DFT results

SG4 run on MoCu2 (I4/mmm) finished: mean density of states in a window of roughly ±0.2 eV centred on E_F = 0.634 states/eV per atom, average Fermi velocity = 5.292 10⁵ m/s, VRH shear modulus G = 71.27 GPa, E_VRH = 191.4 GPa, single-crystal elastic constant C11 = 305.8 GPa, single-crystal elastic constant C12 = 141.7 GPa
PET-MAD-S 1.6 (machine-learned potential) run on TeS (P63/mmc) (remark: doubtful: it relaxed to a cell whose proportions differ from the given one's by over 8%) finished: volume = 24 Å³/atom
PBEsol+SOC run on Cs₂LiFeCl₆ (#225) (remark: not the ground state) finished: maximum local spin moment = 3.854 μ_B, largest magnitude of the atomic orbital moment μ_L = 0.036 μ_B
MS-B86bl run on MnFe₃B₄ (#15) finished: net magnetic moment μ = 0.9 μB per atom